Calculated properties

CrSbSe (P2<sub>1</sub>3, #198), (001) surface plane, 9.4 Å thick film by HSE06 -> ionization energy 5.19 eV
MgSnN<sub>2</sub>, (100) film, film thickness ca. 9 Å, Miller–Bravais indices {10-10} in the hexagonal parent, Pb substitution at the outermost Sn positions by PBEsol -> ionization energy 4.77 eV
MgCd<sub>4</sub>Se<sub>5</sub>, (010) film, ≈9-Å-thick layer, film plane {110} in the underlying cubic frame, outermost Se exchanged for S by GAM -> ionization energy 5.94 eV
Zn3SSeTe (Imm2), (100) surface plane, thickness t = 6.1 Å by PBEsol -> ionization energy 5.25 eV
BiIn<sub>3</sub>Te<sub>6</sub> (P2<sub>1</sub>/m, #11), sheet, 2 monolayers by r²SCAN+D3(BJ) -> ionization energy 4.57 eV
SrGeOSe<sub>2</sub> (P2<sub>1</sub>2<sub>1</sub>2<sub>1</sub>, #19), (100) surface plane, 4.6 Å thick film by HSE06 -> ionization energy 6.17 eV
ZnMoO<sub>4</sub>, zinc-site lithium (Li<sub>Zn</sub>) in a sheet, 1 out of 6 by HSE06 (remark: doubtful) -> ionization energy 8.94 eV
Zn2HfO4 (Pbam), (010) surface, 4.8 Å film by TASK -> ionization energy 5.83 eV
BaAg<sub>2</sub>SnS<sub>2</sub>Se<sub>2</sub> (C2, #5), (100) surface plane, 12.3 Å thick film by r2SCAN -> ionization energy 4.99 eV
tetragonal Ba<sub>2</sub>YTaO<sub>6</sub>, (100) surface plane, 8.9 Å thick film by r²SCAN+D3(BJ)-ATM -> ionization energy 5.77 eV
Mg5SSe4 (Immm), (010) surface, 10.8 Å film by r2SCAN -> ionization energy 5.47 eV
BaSe<sub>3</sub> (Cmcm, #63), (001) surface plane, 11.7 Å thick film by r2SCAN -> ionization energy 4.67 eV
CaAl<sub>2</sub>Se<sub>4</sub>, (100) film, thickness ≈ 7 Å, indices referred to the ordered cell, Te substituted for the outermost Se by PBEsol+D3(BJ) -> ionization energy 5.88 eV
H<sub>3</sub>OBr, sheet by PBEsol (remark: doubtful) -> ionization energy 7.72 eV
PbClBr (Pnma, #62), (110) surface plane, 7.8 Å thick film by BLYP -> ionization energy 6.54 eV
PoSbBr (P3m1), sheet, 1 layer by r²SCAN+D3(BJ) (remark: doubtful) -> ionization energy 6.52 eV